Calculated properties

We ran PBEsol on ZnSnSeO6 (P312, trigonal) and found that its me* is 0.21 m_0.
When ZrGe2C3 (Imm2, orthorhombic) is calculated with TASK, the me* is 0.34 m_0.
We ran PBEsol on YInN2 (Pmn21, orthorhombic) and found that its me* is 0.26 m_0.
When LiYSe2 (P-3m1, trigonal) is calculated with PBEsol, the me* is 0.50 m_0.